r2SCAN+SOC gives NaLi2Nb3Rh3In3 (#44) a cell volume per atom of 16 A^3/atom.
PBEsol gives In2Al3GaN6 (Pm) a calculated E_g of 1.2 eV.
OFR2 predicts that Sc5SiSeS4 (C2/m) (remark: doubtful: it includes the strain energy of another functional's geometry) has an energy of mixing ΔE_mix (reference states: Sc5SiSe5 and Sc5SiS5, both in space group C2/m) of 0.173 meV/atom.
HLE17 gives the point defect Zn_Al in In4AlP4As (#119) (site fraction 1/5) a calculated largest spacing between adjacent energy levels near the Fermi level of 1.047 eV and a calculated E_gap (HOMO-LUMO) of 0.000 eV.
MS1 gives the point defect V_Bi^× (10-fold site) in YRh2Bi2 (#59) (30-atom simulation cell) a density of states within about 0.4 eV of the Fermi energy of 0.567 states/eV per atom.
optPBE-vdW predicts that Sc3HfAl8 (#156) has a density of states within about 0.4 eV of the Fermi energy of 0.534 states/eV per atom.
r2SCAN+rVV10 predicts that Cu substituting for Al in B2 PdAl (Pm-3m) (1 in 16) has a density of states within about 0.4 eV of the Fermi energy of 0.309 states/eV per atom.
PBEsol predicts that TiRhCu (#63) has an enthalpy of formation of -0.4 eV atom⁻¹.
HSE06 gives the point defect Br_S (site 2 of 3) in wurtzite-stannite CZGeS (#31) (site fraction 1/16) a calculated largest spacing between adjacent energy levels near the Fermi level of 0.831 eV, a calculated E_gap (HOMO-LUMO) of 0.831 eV, a total spin magnetic moment of the cell of 1 Bohr magnetons and a highest spin moment of any atom of 0.222 Bohr magnetons. Experiment gives undoped Cu2ZnGeS4 (orthorhombic, Pmn21) a band gap of 2.1 eV.
rVV10 predicts that the point defect In_Hg in HgAlSCl (#156) (site fraction 1/9) has an a-axis lattice constant of 3.621 angstrom, a unit-cell parameter c of 9.207 angstrom, an average of the 12 shortest interatomic distances from the doping site of 3.690 angstrom and a relative variation of the volume per atom of -0.971 %.
MS0 predicts that Te substituting for P in a sheet of LiAlP2S6 (1 in 8) has a CBM depth below vacuum of 4.9 eV.
SCAN+rVV10 gives a (110)-oriented Y2CoZn surface (#225) (12.0 Å thick) a density of states within about 0.2 eV of the Fermi energy of 0.836 states/eV per atom.
r2SCAN predicts that a (110)-oriented Sc2Zr2Ag surface (#139) (4.5 Å thick) has a surface energy γ of 1.2 J/m^2.
HSE12s+SOC predicts that a (100)-oriented NaAuSe2 surface (#14) (13.6 Å thick) (remark: doubtful: it includes the strain energy of another functional's geometry) has a surface energy γ of 0.3 J/m^2.
MACE-MPA-0 (machine-learned potential) gives V4In2CN (#164) an enthalpy of formation of -0.5 eV atom⁻¹.
LDA predicts that a (001)-oriented ZrInSn surface (#63) (6.2 Å thick) has a calculated E_g of 0.0 eV.